Within PBE, SSeU [Pnma, #62] (species: ice, start: crystal) is found to have an energy release (−ΔE) for reaction with water ice of 0.21 eV per molecule and a mass of H₂O taken up from ice in the first step relative to the material's initial mass of 1.3 %.

P<sub>2</sub>S<sub>2</sub>U<sub>3</sub> [I-4, #82] was studied in r2SCAN (remark: the crystal is unstable), where its energy release (−ΔE) for reaction with water ice equals 2.74 eV per molecule.

Within r2SCAN, AsPdU [P6<sub>3</sub>/mmc, #194] (remark: the crystal is unstable) is found to have an energy release (−ΔE) for reaction with water ice of 2.14 eV per molecule.

Within r2SCAN, GePdU [Pnma, #62] is found to have an energy release (−ΔE) for reaction with water ice of 2.47 eV per molecule.

AsSeU<sub>2</sub> [C2/c, #15] was studied in r2SCAN+rVV10, where its energy release (−ΔE) for reaction with water ice equals 3.87 eV per molecule.

Within r2SCAN, β-USi2 [P6/mmm] is found to have an energy release (−ΔE) for reaction with water ice of 2.42 eV per molecule.

Within r2SCAN, UAsS [P4/nmm] is found to have an energy release (−ΔE) for reaction with water ice of 0.82 eV per molecule.

Within r2SCAN, UPtSi [Cmcm] is found to have an energy release (−ΔE) for reaction with water ice of 2.93 eV per molecule.

Within r2SCAN, rhombohedral U3N4S [R-3m] is found to have an energy release (−ΔE) for reaction with water ice of 1.09 eV per molecule.

Within r2SCAN, U3Cu4P4N2 [I4/mmm] is found to have an energy release (−ΔE) for reaction with water ice of 1.11 eV per molecule.

Within r2SCAN, LaUN2 [R-3m] is found to have an energy release (−ΔE) for reaction with water ice of 3.63 eV per molecule.

Within r2SCAN, Sb<sub>5</sub>U<sub>3</sub>Zr [P6<sub>3</sub>/mcm, #193] is found to have an energy release (−ΔE) for reaction with water ice of 2.29 eV per molecule.

Within r2SCAN, BNi<sub>4</sub>U [P6/mmm, #191] is found to have an energy release (−ΔE) for reaction with water ice of 2.67 eV per molecule.

AsN<sub>4</sub>U<sub>3</sub> [P4/mmm, #123] was studied in r2SCAN, where its energy release (−ΔE) for reaction with water ice equals 1.17 eV per molecule.

Within r2SCAN, B<sub>4</sub>CrU [Pbam, #55] is found to have an energy release (−ΔE) for reaction with water ice of 2.41 eV per molecule.

B<sub>4</sub>TiU [P6/mmm, #191] was studied in r2SCAN, where its energy release (−ΔE) for reaction with water ice equals 2.65 eV per molecule.

Within r2SCAN, AsPtU [Cc, #9] (remark: the crystal is unstable) is found to have an energy release (−ΔE) for reaction with water ice of 2.18 eV per molecule.

Within r2SCAN, UNiGa [P-62m] is found to have an energy release (−ΔE) for reaction with water ice of 3.17 eV per molecule.

Within r2SCAN, orthorhombic URuB4 [Pbam] is found to have an energy release (−ΔE) for reaction with water ice of 1.63 eV per molecule.